Computed values

Within HSE06-D3(BJ)//r²SCAN+rVV10, the reaction O-H* + SiCl4 → O-SiCl3* + HCl on amorphous Si2N2O substrate exposing 1.7 NH2, 3.4 OH and 3.4 NH sites per square nanometer (lateral cell area: 1.18 nm²) (remark: not checked against measurements; its edge-sharing tetrahedra may be unusually reactive; one patch of a glass that a learned potential made; the slab has a lower form) is found to have a reaction energy (from the separated reactants to the adsorbed products) of -0.73 eV, a reaction energy (from the separated reactants to the separated products) of -0.73 eV and a desorption energy of the gaseous product of 0.01 eV.

A Si atom (in C2H6NSi; bonded to N, and to 3 Ru of the surface) of reacted SiH3(NMe2) (split into C2H7NSi (on Ru) and 2 × H (on Ru)) on (0001) face of ruthenium with 25% of its hcp hollows filled by oxygen in a 2×2 superstructure (areal coverage of 0.99 per square nanometer) was studied in RPBE ΔSCF on r²SCAN+rVV10 geometries (remark: its lab check passed, but had no case like this; other products may be lower), where its core-level Si 2p3/2 binding energy (from the Fermi level, calibrated to one measured line) equals 99.82 eV.

Within ωB97M-V/SMD//B3LYP-D4, aqueous-phase scission of the tin–oxygen bond in Sn(OH)3-OSn(OH)3 (a molecular model for SnO2) by HF (microsolvated by 3 extra waters, 1 mol/L etchant, metal binds the entering ligand first) (remark: this method missed its lab check; includes the metal's uptake of water; the metal may hold too few waters; forms with a further bridge, which can be much lower, were left out) is found to have a Gibbs energy of the reactant complex relative to the separated reactants (25 °C) of -74.2 kJ/mol, a Gibbs energy of the first transition state relative to the separated reactants (Sn-F forms and 2 H transfers, 25 °C) of -57.3 kJ/mol, a Gibbs energy of the intermediate relative to the separated reactants (with the bond whole and a new group other than water on the metal, 25 °C) of -115.9 kJ/mol, a Gibbs energy of the second transition state relative to the separated reactants (Sn-O breaks, 25 °C) of -67.0 kJ/mol and a Gibbs energy of the product complex relative to the separated reactants (25 °C) of -85.3 kJ/mol.

Within r²SCAN+rVV10, the reaction Cu* + Cl* + CH3COOH(g) → Cu vacancy + Cu(CH3COO)(g) + HCl(g) at a top Cu atom (originally bonded to 3 Cl) on (110) CuCl (lateral cell area of 1.60 nm²) (remark: this method missed its lab check on which materials etch; the whole slab distorted, so it may not be the real surface) is found to have an overall reaction energy per atom removed of 3.97 eV.

The reaction HfCl4 → HfCl3* + Cl* at a full inhibitor layer of iodoethane (bound by EtI → C2H5* + I*; 2.7 per nm²), less one molecule per cell, on clean copper (111) surface (lateral cell area: 1.48 nm²) was studied in optB88-vdW//r²SCAN+rVV10 (remark: not checked against measurements), where its transition-state energy (relative to the separated reactants) equals -0.82 eV, its activation barrier (from the adsorbed state) equals 0.26 eV, its shift of the transition-state energy by the inhibitor (inhibited less uninhibited surface, each at its best site) equals -0.12 eV and its reaction energy (from the separated reactants to the adsorbed products) equals -0.87 eV.

An In atom (neighbours O at 2.06, 2.10, 2.15, 2.23 and 2.33 Å; nearest metal In at 2.96 Å; 2.34 Å from the defect) at an O vacancy (charge +1; the missing O was bonded to 2 In and 1 Ga; nearest metals Ga at 2.0 Å, In at 2.3 Å, In at 2.7 Å, Zn at 3.6 Å and Ga at 3.8 Å) in non-crystalline In–Ga–Zn oxide with [In]:[Ga]:[Zn] = 10:1:1 was studied in LAK on r²SCAN geometries (remark: a learned potential made the glass; this form is never the stable one in HSE06), where its net s spin on the atom (in its PAW sphere) equals 0.013 electrons, its net p spin on the atom (in its PAW sphere) equals 0.018 electrons and its net d spin on the atom (in its PAW sphere) equals 0.007 electrons.

hexagonal wurtzite Al0.75Sc0.25N with a cation-site Zn fraction of 4.17% and an anion-site O fraction of 4.17% (relaxed lattice parameters and positions (zero stress), one Al34Sc12Zn2N46O2 SQS, no configurational averaging) was studied in HSE06, where its longitudinal sound speed along c at open circuit equals 9.19 km/s.

nitrogen incorporated in place of oxygen in a low-density amorphous InGaZnO4 network (mass density 5.24 g/cm³) (on a threefold-coordinated O site with Zn (1.86, 1.89 Å) and In (2.05 Å) neighbors in the pristine host) was studied in DD-PBE0 (remark: a learned potential made the glass; not checked against measurements, and a related check on crystals missed; a single hole may be bound too weakly; one site in one model), where its effective correlation energy U equals 0.92 eV.

Within HSE06, Cl interstitial in amorphous In-Ga-Zn-O (In:Ga:Zn = 2:1:1) (mean across sites, EF at CBM, reservoir ½Cl2) (remark: a learned potential made the glass; not checked against measurements) is found to have a formation energy (charge -1) of -0.71 eV.

Within ωB97M-V//r²SCAN+rVV10, the reaction Ga(CH3)2* → GaCH3* + CH3* (decomposition of an adsorbed fragment; the group's CH3 moves to a surface Ga atom that is bonded to its site, and its Ga atom bonds to a surface As atom that is two bonds from its site) at two bonded surface atoms (Ga-CH3 and As-Ga(CH3)2) on otherwise clean GaAs(110) surface (1.35 nm² slab cell) (remark: not checked against measurements) is found to have a reaction energy of 0.41 eV.

the gas-phase oxidative addition MoHCp(CO)2 + NH3 → MoH2(NH2)Cp(CO)2 was studied in PW6B95-D3(BJ)//ωB97X-D3(BJ) (remark: the same calculation in ωB97M-V missed its lab check on activation energies), where its activation enthalpy at 298 K (from separated reactants, singlet path) equals 28.1 kJ/mol.

Within r2SCAN, a Zn atom (bonded to 3 O; to 4 O without the defect; 1.61 Å from the defect) at an O vacancy (charge 0; the missing O was bonded to 1 In and 3 Zn; nearest metals Zn at 1.6 Å, Zn at 1.8 Å, In at 1.9 Å, Zn at 3.1 Å and Zn at 3.2 Å) in amorphous In-Zn mixed oxide with a molar In-to-Zn ratio of 1:3 (remark: such values missed their lab check; a learned potential made the glass; it may ionize in a larger cell) is found to have a quadrupole coupling C_Q of ⁶⁷Zn of 24.7 MHz and a field-gradient asymmetry η of 0.50.

Within ωB97M-V without VV10//ωB97X-D3(BJ), gaseous V(NEtMe)4 (name: tetrakis(ethylmethylamido)vanadium) (remark: not checked against measurements) is found to have a mean static electronic polarizability of 34.5 Å³.

Within PBEsol, the jump of one solute V atom into a neighboring Rh vacancy in Rh (space group Fm-3m) (2.69 Å jump with fractional vector 0, 0.5, 0.5) (remark: not checked against measurements; not relaxed in its magnetic state) is found to have an energy barrier of 1.66 eV.

Within rev-vdW-DF2, the band of the bend of OH bonded to two Al (one mode per cell) at the reacting site before the step O-HfCl3* + H2O → O-HfCl2(OH)* + HCl (earlier: HfCl4 binds at O-H and loses Cl as HCl) on (0001)-oriented α-Al2O3 with a hydroxylated surface (15.3 bridging OH sites/nm²) (lateral cell size 1.4 nm²) (remark: not checked against measurements) is found to have an infrared intensity (per cell, field normal to the surface) of 14 km/mol.

Within B3LYP-D4/C-PCM, the aqueous cleavage of the Zr-N bond of Zr(OH)3-NH2 (a cluster model of the oxidised surface of a nitride of Zr) by F⁻ (3 further explicit waters, etchant at 1 mol/L, a path on which the metal first binds the new group) (remark: this method missed its lab check; the metal has fewer neighbors than in many solids, so may react far more easily than its film; the metal may hold too few waters; ωB97M-V's barriers on metals are below measured ones) is found to have a Gibbs energy rise at 25 °C (between the two points that set ωB97M-V's barrier) of 34.2 kJ/mol.

Within optB88-vdW//rev-vdW-DF2, the reaction Co(cyclo[C(CHCH3)CHCHCHCH])(EtCp)* → Co(EtCp)* + cyclo[C(CHCH3)CHCHCHCH]* on Al/Co-terminated CoAl(110) (remark: this method puts whole depositions too far uphill) is found to have a reaction energy (each species adsorbed separately) of -1.26 eV.

Within HISS, a selenium-on-oxygen substitution in monoclinic HfO2 (3-coordinate O site, mean O–Hf bond length 2.08 Å, spin-only moments 1 μB (charge +1) and 0 μB (charge 0)) (remark: it has rearranged away from the named sites; one charge is never the lowest (negative U); such values missed their lab check) is found to have an emission width at 0 K (electron capture at charge +1) of 0.57 eV.

Within RPBE, an As dangling bond (backed by one As, one Ga and one In) near the interface of Al2O3 on As-terminated In0.5Ga0.5As(001) (1.3 Å into the In0.5Ga0.5As from interface 1, the upper As-terminated (001) face of In0.5Ga0.5As against Al2O3, total charge 0, reaction: As• + H2O → As-OH + H) (remark: one path at one site in one model; the released atom ends up bonded, not free; an end point may not be fully relaxed; the path dips below its start; not checked against measurements) is found to have a reaction energy (final less initial state) of 1.15 eV.

the gas-phase ion-pair formation e⁻ + IrCp(CO)(NH3) → Ir(CO)(NH3)⁺ + Cp⁻ + e⁻ was studied in ωB97M-V//ωB97X-D3(BJ) (remark: not checked against measurements), where its thermochemical threshold energy at 0 K equals 8.51 eV.

Within LDA, a (001) superlattice of rutile TiO2 and ZrO2 (3 and 1 cation planes in turn, stress-free, space group Imma, the ideal rutile cell's axes a ≤ b) (remark: not checked against measurements) is found to have a lattice constant a of 4.625 Å, a lattice constant b of 4.625 Å, a lattice constant c of 3.007 Å, a volume per formula unit of 32.16 Å³ and a largest deviation of a cell angle from 90° of 1.2 degrees.

Within r²SCAN+rVV10//rev-vdW-DF2, EtCpH adsorbed on Ni-terminated δ-Ni2Si(100) (axes b < a < c) (EtCpH: 1-ethylcyclopentadiene) (remark: the same calculation in rev-vdW-DF2 missed its lab check) is found to have an adsorption energy (negative if bound) of -2.50 eV and a formation energy (against CH4(g) and H2(g)) of 5.53 eV.

Within PBE0-D3(BJ) on r²SCAN+rVV10 geometries, the reaction B-N + NH3 → B-NH2 + H-N of one molecule with one B-N bond in amorphous BN with sp² bonding (scission of a representative 1.5 Å bond, with 3 N around the attacked boron and 3 B around the leaving nitrogen, whose other bonds lie 114° and 115° from it) (remark: barely checked against measurements; the glass is a bond-switching model; probably about 0.2 eV too low, to judge by coupled cluster on molecules; the highest of 2 saddles) is found to have a transition-state energy (relative to the free gas and the empty glass) of 1.88 eV.

The reaction Ta(NMe2)5 → C10H29N5Ta* + H* (by C-H scission, with the H going to the surface's N; Ta(NMe2)5 = pentakis(dimethylamido)tantalum) on bare TiN(100) slab (lateral cell area: 1.16 nm²) was studied in optB88-vdW//r²SCAN+rVV10 (remark: r2SCAN+rVV10 missed its lab check on barriers; crowded by its periodic images), where its activation barrier (from the adsorbed state) equals 1.12 eV and its transition-state energy (relative to the separated reactants) equals -0.67 eV.